Calculated properties

r2SCAN+rVV10 gives Sr₂RhIrSi₂ (P-4m2) a n(Rh 4d) per atom summed over filled states of 8.5, a barycentre of the filled part of the Rh 4d band referenced to the Fermi energy of -3.28 eV, a n(Ir 5d) per atom summed over filled states of 8.2, a barycentre of the filled part of the Ir 5d band referenced to the Fermi energy of -3.51 eV, a n(Si 3p) per atom summed over filled states of 3.1 and a barycentre of the filled part of the Si 3p band referenced to the Fermi energy of -3.33 eV.

r²SCAN predicts that ScRuSb2 (P4/nmm) has a n(Sb 5p) per atom summed over filled states of 3.4 and a barycentre of the filled part of the Sb 5p band referenced to the Fermi energy of -3.60 eV.

r²SCAN gives V₄SiC₃ (P6₃/mmc) a n(V 3d) per atom summed over filled states of 3.9, a barycentre of the filled part of the V 3d band referenced to the Fermi energy of -3.44 eV, a n(Si 3p) per atom summed over filled states of 2.8, a barycentre of the filled part of the Si 3p band referenced to the Fermi energy of -4.33 eV, a n(C 2p) per atom summed over filled states of 3.3 and a barycentre of the filled part of the C 2p band referenced to the Fermi energy of -4.78 eV.

r²SCAN gives BaSr₂Y₆O₁₂ (P-6) a n(Ba 5p) per atom summed over filled states of 5.9, a centre of gravity of the occupied Ba 5p states with respect to the top of the valence band of -11.34 eV, a n(Y 4d) per atom summed over filled states of 1.2, a centre of gravity of the occupied Y 4d states with respect to the top of the valence band of -1.86 eV, a n(O 2p) per atom summed over filled states of 5.1 and a centre of gravity of the occupied O 2p states with respect to the top of the valence band of -1.26 eV.